Crystal, Space group, System, Theory, Remark, Result
tetragonal Al2Co3Fe(110) surface, P4/mmm, Al2Co3Fe termination above Al2Co3Fe, DFT (r2SCAN), -, vacuum work function 4.9 eV
bixbyite In2O3, Ia-3, C on O's site, DFT (r2SCAN), -, metastable (3+/2+) charge transition level above the VBM 0.74 eV
AuSeO3, P-1, "(010) surface, ending in Se over O", r2SCAN+rVV10, -, E_cleav 29.8 meV/Å^2; mean tensile surface stress (τ11 + τ22)/2 0.4 N/m
monoclinic CaS3O10(010) surface, P21/c, "O (out of SO) termination above O, O, S (out of SO) and SO, from the bulk band edges", DFT (r2SCAN), -, electron affinity χ 3.1 eV
monoclinic Ta5TiC3(001) surface, C2/m, "Ta termination above Ta2C and Ta and, on the other side, C termination above Ti", DFT (r2SCAN), -, average surface energy 2.92 J m⁻²; half the trace of the mean surface stress tensor (tensile positive) 1.9 N/m
Pb0.857Cd0.143Te, Fm-3m, chemically disordered alloy, r2SCAN+rVV10, -, enthalpy of mixing 6.0 meV per atom; symmetric Margules parameter W 0.098 eV per shared site; calculated density 8.03 g/cm3; unit-cell volume increase over the Vegard value 0.0 %
tetragonal AlGaAg2S4, I-4, "aluminum vacancy, defect formation energy minimized over growth conditions", r2SCAN with HSE06 band edges, -, defect formation energy at the valence band maximum (q = -3) 6.78 eV
MgMo3S4, P-1, "(100) surface, ending in Mg over S, from the bulk band edges", hybrid DFT (HSE06), -, valence band maximum below the vacuum level 5.1 eV
rhombohedral GaCdAsS, R3m, cadmium vacancy, hybrid DFT (HSE06), further charges may be stable, (-/2-) charge transition level above the VBM 0.74 eV; (-/2-) charge transition level below the CBM 0.65 eV
hexagonal YO3H3, P63/m, hole self-trapping, DFT (r2SCAN), -, trapping energy E_trap 0.70 eV; level energy relative to the VBM (E − E_VBM) 2.87 eV; energy cost of the lattice distortion 2.17 eV
LiCl·H2O, Cmcm, Cl vacancy, r2SCAN with HSE06 band edges, -, (+/-) charge transition level above the VBM 4.43 eV; (+/-) charge transition level below the CBM 2.51 eV
monoclinic InLaGeS4, P21, "lanthanum antisite on the indium site, defect formation energy minimized over growth conditions", r2SCAN+rVV10 with HSE06 band edges, further charges may be stable, E_form (EF at midgap) 1.16 eV
tetragonal FeTi5Sb2(101) surface, I4/mcm, Ti termination above Sb, DFT (r2SCAN), -, specific surface energy 1.6 J m⁻²
α-Al2O3, R-3c, aluminum vacancy complexed with interstitial hydrogen, PBE0, the host may rearrange around v_Al–H_i(+2); the host may rearrange around v_Al(+1); v_Al can rearrange into a lower defect, "complex binding energy ((V_Al-H_i)^{••} from V_Al^{•} + H_i^{•}, positive means attraction) 1.46 eV"
tetragonal Ba5Sb3F, I4/mcm, "F_i migration, ion charge: -1, path: the easiest", HSE06 on a learned potential's paths, -, Em 0.60 eV
orthorhombic WRb2S4(101) surface, Pnma, Rb termination above 2 S and S, r2SCAN+rVV10, -, filled surface-state level above Ev 0.19 eV; mean tensile surface stress (τ11 + τ22)/2 0.0 N/m